Bi2AuSb2 in Aea2; MACE-MPA-0 (machine-learned potential); B0 56 GPa
TiHfSe4, ultrathin sheet, uniaxially strained by +1% along a shortest lattice vector; r2SCAN meta-GGA; electron affinity χ 5.41 eV
zincblende SnGe, (110) plane strained biaxially by -1%; PET-OMat-S (machine-learned potential); average volume per atom 29.6 Å3/atom
cadmium metasilicate (CdSiO3) in R-3c; DFT (PBE); static k value 24.1
CdZnBr2I2 in Pmm2; PET-OMAD-S+D3(BJ) (machine-learned potential); GH 7.99 GPa; Hill-averaged Young's modulus 21.16 GPa; νH 0.324
zincblende zinc oxide; PW91; B0 129 GPa [lab value: ZnO (wurtzite, P63mc): bulk modulus 144 GPa (Voigt average from measured single-crystal stiffnesses)]
Hg2STe in R3m; DFT (PBEsol) (remark: without LO-TO splitting); maximum zone-center phonon frequency (no LO-TO splitting) 239 cm-1
HfCaO2F2 in R3m, -0.8% strain applied along the [11-20] axis; DFT-LDA; strain energy 0.482 meV atom⁻¹; uniaxial stress (tension positive) -1.504 GPa
Ba2OTe in R-3m; DFT (PBE); ε∞ (isotropic average) 5.988; long-wavelength refractive index n∞ averaged over polarisation directions 2.447; lowest zone-centre optic mode frequency (negative when imaginary) 17.38 cm-1
TiTaRu2 in Fm-3m; DFT (PBE) (remark: doubtful); N(E) within ~0.2 eV of EF 0.871 states/eV per atom
V2PbBaSe6 in P-6m2, at p = 6 GPa; PW91; N(E) within ~0.2 eV of EF 0.738 states/eV per atom; spin polarization near the Fermi level 63.36 %; highest spin moment of any atom 0.540 Bohr magnetons
GaTlSeTe in R3m; rev-vdW-DF2; formation energy from the elements -0.22 eV atom⁻¹
SnCdBr6 in R3; DFT-LDA; hole effective mass (harmonic mean over directions) 1.125 m0
Hg2SSe in P-4m2, +0.5% strain applied along the [001] axis; DFT (PBEsol); lowest zone-centre optic mode frequency (negative when imaginary) 18.78 cm-1
Pb3Ge3Si4 in Imm2; DFT (PBE); formation energy from the elements 0.27 eV atom⁻¹
SnSi6C7 in R3m; DFT-LDA; calculated E_gap 0.61 eV
SnHfO4 in Cmmm; PET-MAD-S 1.6 (machine-learned potential) (remark: without LO-TO splitting); maximum zone-center phonon frequency (no LO-TO splitting) 777 cm-1
GeSi3C4 in P3m1, (0001) plane strained biaxially by -1.5%; DFT (PBEsol); out-of-plane strain normal to (0001) 0.346 %
NaAu2 in Fd-3m, -1.5% biaxial strain in the (001) plane; PET-MAD-S 1.6 (machine-learned potential); lowest zone-centre optic mode frequency (negative when imaginary) 62.94 cm-1
Zr2HfGeO8 in P-4m2, at p = 16 GPa; r2SCAN+rVV10; calculated minimum direct band gap 1.696 eV
AlGa2P3 in R3; PET-OMat-S (machine-learned potential); average volume per atom 20.9 Å3/atom
Cr3KO8 in C2/m, +2% strain applied along the [001] axis; rSCAN; highest spin moment of any atom 1.784 Bohr magnetons
TaCrC2 in R-3m, ↑↓↑↓ spin stacking of (0001) planes; DFT (PBEsol); theoretical density 10.96 g/cm^3; mean nearest-neighbour distance 2.113 Å
Al2NP in P3m1; r2SCAN+D3(BJ)-ATM; calculated E_gap 0.00 eV